First-principles data

Q: What does rev-vdW-DF2 give for the band of the Si-H stretch of SiH bonded to Ge and two Si (one mode per cell) at the reacting site after the step H* + H* → H2(g) (with one atom from each of two neighbouring top atoms that aren't dimerised (SiH-H and GeH-H); each site atom also has an outer H) on H:Si(001)-2×1 (2.4 nm² cell) (remark: not checked against measurements; the product may have lower forms)?
A: The IR intensity per cell from the dynamic dipole normal to the surface is 18 km/mol.

Task: estimate the rev-vdW-DF2 result for the band of the antisymmetric Si-C stretch of CH3 bonded to Si (mixed with the rock of CH3 bonded to Si; one mode per cell) at the reacting site after the step N-H* + SiMe3Cl → N-SiMe3* + HCl on β-Si3N4(0001) surface terminated with 6.0 NH2 and 6.0 NH per nm² (1.5 nm² cell) (remark: not checked against measurements; the product may have lower forms).
Answer: IR intensity per cell from the dynamic dipole normal to the surface 0.2 km/mol

Q: What does PBEsol give for the band of the Si-H stretch of SiH bonded to two Cl and O (one mode per cell) at the reacting site after the step O-H* + SiHCl3 → O-SiHCl2* + HCl on amorphous SiO2 with a surface OH density of 4.1 nm⁻² (1.5 nm² cell) (remark: not checked against measurements; one small patch, and a learned potential made the glass; the product may have lower forms)?
A: The IR intensity per cell from the dynamic dipole normal to the surface is 7.0 km/mol.

Task: estimate the rev-vdW-DF2 result for the band of the symmetric N-C stretch of CH3 bonded to N (mixed with the rock of CH3 bonded to N; one mode per cell) at the reacting site after the step SiMe3(NMe2) → SiMe3* + NMe2* on bare AlN(10-10) (0.9 nm² cell) (remark: not checked against measurements; the product may have lower forms).
Answer: IR intensity per cell from the dynamic dipole normal to the surface 14 km/mol

Q: What does PBEsol give for the band of the Hf-Cl stretch of Cl bonded to Hf (one mode per cell) at the reacting site after the step (O)2HfCl2* + H2O → (O)2HfCl(OH)* + HCl (earlier: HfCl4 binds at O-H and loses Cl as HCl, then the grafted group loses Cl as HCl to another O-H) on hydroxylated monoclinic HfO2(-111), with 2.3 terminal OH and 2.3 bridging OH per nm² (1.3 nm² cell) (remark: not checked against measurements; the product may have lower forms; less sure, as it couples to atoms that were held)?
A: The IR intensity per cell from the dynamic dipole normal to the surface is 11 km/mol.

Task: estimate the rev-vdW-DF2 result for the band of the bend of SiH bonded to two Ge and Si (2 modes per cell) at the reacting site before the step Si-H* + MoO2Cl2 → Si-MoO2Cl* + HCl on Si0.5Ge0.5(100)-(2×1), with one H on each dimer atom (1.2 nm² cell) (remark: not checked against measurements; one random arrangement of the alloy).
Answer: IR intensity per cell from the dynamic dipole normal to the surface 0.2 km/mol

Q: What does rev-vdW-DF2 give for the band of the symmetric Si-H stretch of SiH3 bonded to Ge (one mode per cell) at the reacting site before the step SiH3* → SiH* + H2(g) (at two bonded surface atoms (Ge-SiH3 and Ge-H)) on otherwise H-covered Ge(110) (1.4 nm² cell) (remark: not checked against measurements)?
A: The IR intensity per cell from the dynamic dipole normal to the surface is 29 km/mol.

Task: estimate the rev-vdW-DF2 result for the band of the Al-O stretch of OH bonded to two Al (mixed with the motion of the slab's own bonds; 3 modes per cell) at the reacting site after the step O-H* + HfCl4 → O-HfCl3* + HCl on hydroxylated α-Al2O3(0001) surface with 15.3 bridging OH groups per nm² (1.4 nm² cell) (remark: not checked against measurements; the product may have lower forms; less sure, as it couples to atoms that were held).
Answer: IR intensity per cell from the dynamic dipole normal to the surface 8.4 km/mol